Computed values

r2SCAN+rVV10 gives Zr$_{3}$Tc$_{2}$Ag (P4/mmm, tetragonal) a theoretical density of 8.67 g/cm3, a signed distance to the hull of all other phases (positive above) of -36 meV atom⁻¹, a cohesive energy per atom of 6.08 eV per atom and an electronic DOS g(E$_{F}$) of 0.61 per eV per atom.

DFT (r2SCAN) gives LiRh$_{2}$Bi (Fm-3m, cubic) a theoretical density of 11.23 g/cm3, a signed distance to the hull of all other phases (positive above) of 21 meV atom⁻¹, a cohesive energy per atom of 3.96 eV per atom and an electronic DOS g(E$_{F}$) of 0.52 per eV per atom.

r2SCAN+U+rVV10 predicts that Ni$_{2}$Mn$_{3}$O$_{8}$ (C2/m, monoclinic) has a theoretical density of 5.32 g/cm3 and a signed distance to the hull of all other phases (positive above) of 37 meV atom⁻¹.

DFT (r2SCAN) gives Y$_{5}$Al$_{3}$C$_{4}$ (C2/m, monoclinic) a theoretical density of 4.30 g/cm3, a signed distance to the hull of all other phases (positive above) of 144 meV atom⁻¹, a cohesive energy per atom of 5.54 eV per atom and an electronic DOS g(E$_{F}$) of 0.23 per eV per atom.

As measured, PtBi2 (Pa-3) has a density of 13.526 g/cm³ (pyrite, 298 K). DFT (r2SCAN) gives insizwaite (platinum dibismuthide) a theoretical density of 13.13 g/cm3, a signed distance to the hull of all other phases (positive above) of 13 meV atom⁻¹, a cohesive energy per atom of 3.68 eV per atom and an electronic DOS g(E$_{F}$) of 0.28 per eV per atom.

r2SCAN+U predicts that La$_{5}$Mo$_{2}$O$_{12}$ (C2, monoclinic) has a theoretical density of 6.07 g/cm3 and a signed distance to the hull of all other phases (positive above) of -3 meV atom⁻¹.

r2SCAN+rVV10 gives NdAuSb$_{2}$ (P4/nmm, tetragonal) a theoretical density of 9.66 g/cm3, a signed distance to the hull of all other phases (positive above) of 35 meV atom⁻¹ and an electronic DOS g(E$_{F}$) of 0.30 per eV per atom.

DFT (r2SCAN) gives YFe$_{2}$Al (Pmma, orthorhombic) a theoretical density of 5.45 g/cm3, a signed distance to the hull of all other phases (positive above) of 3 meV atom⁻¹, a cohesive energy per atom of 4.50 eV per atom and an electronic DOS g(E$_{F}$) of 0.49 per eV per atom.